First-principles data

Within HSE12, a two-dimensional crystal of HfS2 [R-3m] (2-layer stack) is found to have an ionization energy of 7.20 eV.

Within HSE06, Zr2Nb3Fe [R-3m] (remark: doubtful: it includes the strain energy of another functional's geometry) is found to have a formation energy of 0.15 eV/atom.